{"compound": "monoclinic K3 Np2 Te6 Y1", "space_group": "C2/m", "method": "r2SCAN+rVV10", "magnitude of ms(Np) with SOC [Bohr magnetons]": 3.71}
{"compound": "tetragonal Au1 Co1 Ge2 La1", "space_group": "I-4m2", "method": "r²SCAN", "magnitude of ms(Co) with SOC [Bohr magnetons]": 1.74, "total ms (with SOC) [μB per formula unit]": 1.71}
{"compound": "orthorhombic Cl5 O2 Pa2", "space_group": "Cmmm", "method": "r2SCAN+rVV10", "magnitude of ms(Pa) with SOC [Bohr magnetons]": 0.34}
{"compound": "BiAmO2Cl2", "space_group": "P4mm", "method": "r²SCAN", "magnitude of ms(Am) with SOC [Bohr magnetons]": 5.29, "total ms (with SOC) [μB per formula unit]": 5.84}
{"compound": "rhombohedral Be2 Cl8 Pu1 Rb1", "space_group": "R-3", "method": "r2SCAN+U", "magnitude of ms(Pu) with SOC [Bohr magnetons]": 4.58, "total ms (with SOC) [μB per formula unit]": 4.86}
{"compound": "rhombohedral I8 Mn2 Rb3", "space_group": "R-3m", "method": "r2SCAN+U+rVV10", "magnitude of ms(Mn) with SOC [Bohr magnetons]": 4.39, "total ms (with SOC) [μB per formula unit]": 9.03}
{"compound": "TlCuFeBr5", "space_group": "C2/c", "method": "r2SCAN+U+rVV10", "magnitude of ms(Cu) with SOC [Bohr magnetons]": 0.44, "magnitude of ms(Fe) with SOC [Bohr magnetons]": 3.61, "total ms (with SOC) [μB per formula unit]": 4.99}
{"compound": "Yb2Ru3Ga10", "space_group": "P4/mbm", "method": "r²SCAN", "magnitude of ms(Yb) with SOC [Bohr magnetons]": 0.23}
{"compound": "Fe4Rh5Ir4", "space_group": "I4/m", "method": "r²SCAN", "magnitude of ms(Fe) with SOC [Bohr magnetons]": 3.25, "magnitude of ms(Ir) with SOC [Bohr magnetons]": 0.17}
{"compound": "Sc4Np4O11", "space_group": "Pm", "method": "r2SCAN+U", "magnitude of ms(Np) with SOC [Bohr magnetons]": 3.25}
{"compound": "cubic K4 Np1 O12 U3", "space_group": "Im-3m", "method": "r2SCAN+U", "magnitude of ms(U) with SOC [Bohr magnetons]": 0.86, "magnitude of ms(Np) with SOC [Bohr magnetons]": 1.74}
{"compound": "monoclinic Cl7 K3 Np1", "space_group": "Cm", "method": "r2SCAN+U", "magnitude of ms(Np) with SOC [Bohr magnetons]": 2.75, "total ms (with SOC) [μB per formula unit]": 2.87}
{"compound": "hexagonal Cu1 Ni6 Sn1", "space_group": "P-6m2", "method": "r²SCAN", "magnitude of ms(Ni) with SOC [Bohr magnetons]": 0.48, "total ms (with SOC) [μB per formula unit]": 2.60}
{"compound": "rhombohedral N2 Pu1 U1", "space_group": "R-3m", "method": "r²SCAN", "magnitude of ms(U) with SOC [Bohr magnetons]": 0.95, "magnitude of ms(Pu) with SOC [Bohr magnetons]": 4.16, "total ms (with SOC) [μB per formula unit]": 3.63}
{"compound": "tetragonal Co1 Pd2 Pt2", "space_group": "I4/mmm", "method": "r²SCAN", "magnitude of ms(Co) with SOC [Bohr magnetons]": 2.25, "magnitude of ms(Pd) with SOC [Bohr magnetons]": 0.22, "magnitude of ms(Pt) with SOC [Bohr magnetons]": 0.35, "total ms (with SOC) [μB per formula unit]": 3.23}
{"compound": "FeTiIrO6", "space_group": "P-31c", "method": "r2SCAN+U", "magnitude of ms(Fe) with SOC [Bohr magnetons]": 3.97, "magnitude of ms(Ir) with SOC [Bohr magnetons]": 0.60, "total ms (with SOC) [μB per formula unit]": 3.22}